Simulation summary

| formula | symmetry | method | remark | elastic constant C11 [GPa] | elastic constant C12 [GPa] | elastic constant C13 [GPa] | elastic constant C33 [GPa] | elastic constant C44 [GPa] |
|---|---|---|---|---|---|---|---|---|
| MgB2C2 | I4/mcm | PET-OMAD-S (machine-learned potential) | doubtful: the cell is unstable against strain in DFT | 371.8 | 450.1 | -31.13 | 214.8 | 7.07 |
| AuBO₂ | I-42d, tetragonal | MACE-MPA-0 (machine-learned potential) | - | 215.3 | 179.1 | 169.2 | 351.8 | 20.17 |
| Zr₂Sb₂S | I4/mmm, tetragonal | PET-MAD-S 1.6 (machine-learned potential) | doubtful: it relaxed to a cell whose proportions differ from the given one's by over 8% | 33.16 | 99.30 | 34.53 | 45.96 | 6.47 |
| Ba₂Pt₂Zn | R-3m, rhombohedral | PBEsol | - | 66.48 | 22.99 | 3.24 | 20.35 | -3.15 |